Calculated properties

r²SCAN run on Rh3FeSb8 (P2/m, monoclinic) finished: D(EF) = 0.23 per eV per atom
r²SCAN run on TiBiSbO6 (P312, trigonal) finished: calculated minimum direct band gap with spin-orbit coupling = 2.09 eV
r²SCAN run on SnRhLa4 (C2/c, monoclinic) finished: formation energy per atom = -0.61 eV per atom
r²SCAN run on Cu2MgCr4S8 (R-3m) finished: magnetic moment on the copper atom = -0.04 μB